Calculated properties

We ran transition-state theory on HSE06-D3(BJ)//r2SCAN+rVV10 on (cyclopentadienyl)trimethoxohafnium adsorbed on amorphous TiO2 with 4.1 OH per nm² (1.46 nm² cell, gas at 10 Pa) (remark: not checked against measurements; one patch of a glass that a learned potential made) and found that its log10(θ) at adsorption-desorption equilibrium for the intact molecule, 250 °C, reactions ignored is -0.1.
We ran rev-vdW-DF2 on r2SCAN+rVV10 geometries on Cd single atom on pristine 1H-phase WSe₂ monolayer, free-standing (remark: not checked against measurements) and found that its trans-sheet penetration energy barrier measured from the as-landed position is 6.33 eV.
We ran r2SCAN ΔSCF on r2SCAN+rVV10 geometries on a Br atom (bonded to 3 Ru of the surface; one of 3 alike) of reacted SiBr4 (split into BrSi (on Ru) and 3 × Br (on Ru)) on bare Ru(0001) surface (surface coverage 0.99 nm⁻²) (remark: its lab check passed, but had no case like this; other products may be lower) and found that its Br 3d5/2 binding energy (referenced to the Fermi level, calibrated to one measured line) is 69.25 eV.
We ran LAK on r2SCAN geometries on an In atom (bonded to 5 O; 3.47 Å from the defect) at an O vacancy holding one H (charge +1; as H on metal; the missing O was bonded to 2 In and 2 Ga; nearest metals Ga at 1.9 Å, In at 2.2 Å, Ga at 2.6 Å, In at 2.8 Å and In at 3.5 Å) in a-InGaZnO₄ model prepared by cooling at 270 K/ps (remark: such values missed their lab check, which had only other elements; a learned potential made the glass) and found that its nuclear quadrupole interaction constant C_Q(¹¹⁵In) is -221 MHz.
We ran harmonic transition-state theory on RPBE//rev-vdW-DF2 on the reaction SiH₄* + Cl* → SiH₃* + HCl* on Si-terminated tetragonal WSi₂(112) and found that its log10(k_f/s⁻¹) at 200 °C, per site at unit coverages is -5.6, its log10(k_f/s⁻¹) at 300 °C, per site at unit coverages is -2.6, its log10(k_f/s⁻¹) at 400 °C, per site at unit coverages is -0.5 and its log10(k_rev/s⁻¹) at 300 °C, per site at unit coverages is 3.0.
We ran LC-ωPBE-D3(BJ)/SMD//B3LYP-D4 on the aqueous cleavage of the Si-N bond of Si(OH)2F-NHSiH3 (a cluster model of silicon nitride) by H3PO4 (3 further explicit waters, etchant at 1 mol/L, associative path) (remark: this method missed its lab check; ωB97M-V's Si-N barriers are far below those from measured etch rates) and found that its activation free energy at 25 °C (largest rise from the reactants or any earlier minimum) is 30.9 kJ/mol and its log₁₀(k_TST/s⁻¹) per bond (25 °C, [etchant] = 1 M) is 7.4.
We ran r2SCAN with HSE06 band edges on Bi_Zr in HfZrO₄ in P-1, No. 2 (ordered compound, μ_i set to the pure elements) (remark: not checked against measurements) and found that its midgap formation energy is 8.28 eV and its defect charge state q (E_F at midgap) is -1 e.
When Mgᵢ in fluorite CaF₂ is calculated with r2SCAN with HSE06 band edges (remark: a lower state may be missing; the guest may have taken a host atom's site; the carriers may be the host's own), the no-phonon line energy for hole trapping by the defect in charge state 0 is 7.92 eV, the Franck–Condon relaxation energy on hole trapping by the 0 charge state is 1.81 eV and the emission FWHM at 300 K for hole capture in charge state 0 is 0.78 eV.